DFT results

r2SCAN, of the electrons alone, at long wavelengths gives LuMgF<sub>5</sub> (C2/c) a refractive index of 1.440 and a birefringence of 0.014. r2SCAN+U predicts that La<sub>2</sub>CoFeO<sub>6</sub> (C2/m) has a density of 6.84 g/cm³.